Calculated properties

* amorphous InGaZnO4 of low density (5.53 g/cm³), O atom (bonded to 1 Ga and 2 Zn; 2.67 Å from the defect) at an O vacancy holding one H (charge -1; as H on metal; the missing O was bonded to 2 In and 1 Zn; nearest metals Zn at 1.7 Å, In at 1.7 Å, In at 2.3 Å, Zn at 3.2 Å and In at 3.3 Å): LAK on r²SCAN geometries (remark: such values missed their lab check; a learned potential made the glass; metals trap two of the electrons, and in HSE06 such forms are almost never as stable as charge +1) ¹⁷O quadrupole coupling constant (C_Q) 4.77 MHz
* 3L-MoSe2 with AbA/BaB/AbA stacking order, stacking order: bottom → top, anions: uppercase: r²SCAN+rVV10 out-of-plane distance between the interfacial atomic planes of layers 1 and 2 from the bottom 3.250 angstrom, out-of-plane distance between the interfacial atomic planes of layers 2 and 3 from the bottom 3.250 angstrom
* one H2 molecule on free-standing graphene with a 21.8° tilt boundary of pentagons and heptagons: rev-vdW-DF2 on r²SCAN+rVV10 geometries (remark: r2SCAN+rVV10 missed its lab check on the few such cases measured; partly strain, at r2SCAN+rVV10's lattice constant) permeation TS energy (gas-phase reference) 7.29 eV, activation energy for permeation from the physisorbed state 7.35 eV
* CoSi2 (Fm-3m), vacancy-mediated migration of ruthenium, substitutional on the Co site, paired with V_Co: optB86b-vdW on r²SCAN geometries (remark: not checked against measurements; an upper bound; activation energies built on it missed their lab check) migration barrier in all three dimensions 2.15 eV, maximum saddle-point energy of the dopant-moving jumps, with the lowest dopant–vacancy pair as zero 2.15 eV
* polar Pca2₁ Hf0.5Zr0.5O2 containing Sr on 6.25% of cation sites together with compensating O-site vacancies on 3.12% of O sites, (111) film, εxx = εyy = -2%, single SQS cell (Hf15Zr15Sr2O62): LDA (remark: not checked against measurements) lattice parameter a 5.176 angstrom, unit-cell dimension along the b axis 4.984 angstrom, cell length c 5.044 angstrom
* gas-phase protolysis WH2Cp2 + HCOOH → WH(HCOO)Cp2 + H2: ωB97M-V//ωB97X-D3(BJ) (remark: this method missed its lab check on activation energies) H(TS) − H(separated reactants) at 298 K on the singlet (S = 0) surface 144.7 kJ/mol
* CH3CO(ads) → CH3C(ads) + O(ads) on RhAl(110) with mixed Al/Rh termination: optB88-vdW//rev-vdW-DF2 (remark: the same calculation in rev-vdW-DF2 missed its lab check) forward barrier Ea,fwd, referenced to the adsorbed reactant 1.15 eV
* pristine Ru(0001), reaction Hf(OtBu)4 → Hf(OtBu)3* + OtBu* (Hf(OtBu)4 = tetrakis(tert-butoxo)hafnium) at a full inhibitor layer of acetic acid (bound by AcOH → C2H3O2* + ½ H2; 7.6 per nm²), less one molecule per cell,, supercell area 1.57 nm², p_gas = 10 Pa: transition-state theory on rev-vdW-DF2//r²SCAN+rVV10 (remark: not checked against measurements; from a constrained structure, not a true saddle; with estimated vibrations) log10(k/s⁻¹) from the adsorbed state at 250 °C -25.2
* an N dangling bond (backed by two Si) near the interface of SiO2 on Si3N4, 5.1 Å into the amorphous Si3N4 from interface 1: TASK (remark: one site in one model; shallow levels aren't counted) equilibrium trap charge state with EF at Ev of a-Si3N4 0.00 e, thermodynamically stable charge state for EF at the a-Si3N4 CBM -3 e
* S-site Si in free-standing 2H-WS2 single layer: r²SCAN+rVV10 + SOC (remark: such values missed their lab check) acceptor ionization energy (0/1−) 0.56 eV, E_CBM - E(0/1−) 1.15 eV, vacuum-referenced (0/-1) charge transition level -5.16 eV, E(1−/2−) - E_VBM 2.25 eV, E_CBM - E(1−/2−) -0.54 eV, vacuum-referenced (-1/-2) charge transition level -3.47 eV
* Al vacancy on Au-terminated fluorite AuAl2(100), most stable termination, unreconstructed: RPBE + transition-state theory with r²SCAN vibrations (remark: the same calculation in r2SCAN missed its lab check on pure metals' adatoms; its lowest form is 2 × Al vacancy plus Al adatom; a lower form of the defect may exist; this ideal face wouldn't be stable in equilibrium) log10 D_defect (cm²/s) at 300 °C -8.0, decimal logarithm of the thickness-weighted surface mass diffusivity δD in cm³/s at 100 °C in the stoichiometric crystal -21.0, decimal logarithm of the thickness-weighted surface mass diffusivity δD in cm³/s at 300 °C in the stoichiometric crystal -16.9, decimal logarithm of the thickness-weighted surface mass diffusivity δD in cm³/s at 400 °C in the stoichiometric crystal -15.8
* alpha-quartz SiO2, carbon atom occupying an oxygen lattice site, charge -2, atom: O with 1 Si at 1.54 Å, 1.9 Å from the defect: PBEsol ΔSCF on r²SCAN geometries (remark: such values missed their lab check) binding-energy shift of the O 1s photoemission peak from its position in the defect-free material -5.53 eV
* hydroxyl-covered monoclinic HfO2(-111) with OH densities of 2.3 nm⁻² (terminal) and 2.3 nm⁻² (bridging), N atom (bonded to 2 C and Si; one of 2 alike) of intact adsorbed SiH(NMe2)3, coverage = 0.76/nm2: r²SCAN ΔSCF on r²SCAN+rVV10 geometries (remark: not checked against measurements) N 1s core-electron binding energy shift (ΔCEBE) from N attached to 2 C and one Si in gaseous (Me2N)3SiH 0.06 eV, initial-state N 1s CLS (ref.: N bonded to 2 C and Si in gas-phase TDMAS, SiH(NMe2)3) 1.00 eV, final-state (screening) part of the N 1s shift (relative to N bonded to 2 C and Si in gaseous SiH(NMe2)3) -0.94 eV
* gas-phase reaction Hf(NMe2)4(NH3) → Hf(NMe2)4 + NH3: a collision-limit estimate on PBE0-D3(BJ) (remark: not checked against measurements; at the collision or kT/h limit) log10 of an upper bound on the high-pressure rate constant in s⁻¹ at 200 °C 13.0
* dissociative electron ionisation of an isolated SeH(NCO) molecule into Se(NCO)⁺, atomic hydrogen and 2 outgoing electrons: PBE0-D3(BJ)//ωB97X-D3(BJ) (remark: not checked against measurements) thermochemical reaction threshold ΔE(0 K) 11.88 eV
* NH-terminated TiN(111) (a full NH monolayer on the sites of the next N layer), Mo(CO)6 adsorbed, simulation cell cross-section 0.93 nm²: transition-state theory on r²SCAN+rVV10 (remark: not checked against measurements) Arrhenius activation energy for molecular desorption (250 °C) 0.36 eV, log10 of the prefactor of molecular desorption in s⁻¹ at 250 °C 16.3, base-10 logarithm of the rate constant for desorption of the intact molecule in s⁻¹ at 150 °C 12.0, base-10 logarithm of the rate constant for desorption of the intact molecule in s⁻¹ at 250 °C 12.9
* Cu2O(100) surface bearing 5.6 bridging OH groups per nm², representing the native oxide of copper, inhibitor layer of butylphosphonic acid (bound by BuPO3H2 + OH* → PC4H10O3* + H2O), simulation cell cross-section 1.43 nm²: r²SCAN+rVV10 (remark: this method missed its lab check on layers' densities and losses) reaction energy per added molecule from 4.2 to 4.9 per nm² -0.33 eV, reaction energy per added molecule from 4.9 to 5.6 per nm² -1.27 eV
* step in which adsorbed CH2CH and adsorbed O react to give adsorbed CH2C and adsorbed OH on Mo(111): RPBE//rev-vdW-DF2 (remark: not checked against measurements) reaction energy E_rxn, non-interacting separate adsorbates 0.01 eV
* electron-impact cracking of SnF(NH2)3 gas to SnF(NH2)2⁺ + NH2 + 2e⁻: CCSD(T)//ωB97X-D3(BJ) (remark: not checked against measurements) thermochemical reaction threshold ΔE(0 K) 10.74 eV
* β-Si3N4(0001) with 6.0 NH2 and 6.0 NH per nm², reaction N-SiH2(NEt2)* + H → N-SiH2* + HNEt2 (ligand's removal by a hydrogen atom; following N-H* + SiH2(NEt2)2 → N-SiH2(NEt2)* + HNEt2; the grafted Si is bonded to one NH of the surface), 1.50 nm² cell: HSE06-D3(BJ)//r²SCAN+rVV10 with a ωB97M-V cluster correction (remark: not checked against measurements) reactant adsorption energy (negative if bound) 0.07 eV, reaction energy from separated reactants to separated products 0.06 eV
* amorphous In-Ga-Zn-O (In:Ga:Zn = 2:1:1), Ga atom (bonded to 5 O at 1.88 to 2.19 Å), melt-quench model no. 5, without defects: HSE06 on r²SCAN geometries (remark: such values missed their lab check; a learned potential made the glass) NQCC C_Q for Ga-71 10.8 MHz
* Cu (Fm-3m), unsupported Ø 1.27 nm nanowire with [111] axial orientation, made, temperature 300 K, axial current flow, 69 atoms in the 1D unit cell: PBEsol on rescaled r²SCAN geometries (remark: not checked against measurements) Sharvin conductance 11.3 G₀, G_ballistic/A 0.694 ×10¹⁵ S/m², ballistic conductance per area normalized to the bulk value 0.617, relative conductivity σ/σ_bulk (constant-τ approximation, same τ for both) 0.297
* metal-to-metal interface of fcc Rh(111) with an interfacial N dose of 12.4 × 10¹⁴ at/cm², stack order from bottom to top, close-packed directions parallel, twin-related electrodes: GGA-PBEsol (remark: the same calculation in r2SCAN missed its lab check; an idealized interface) smallest work of separation among the possible fracture planes 2.06 J/m2
* silicon (001) (clean, 2x1 reconstruction), band of the scissor of PH2 bonded to Si (one mode per cell) at the reacting site after the step PH3(g) → PH2* + H* (at the two atoms of one dimer (bare Si and bare Si)), supercell cross-section 2.4 nm²: GGA-PBEsol (remark: not checked against measurements; the product may have lower forms) infrared intensity per cell for polarization perpendicular to the surface 1.5 km/mol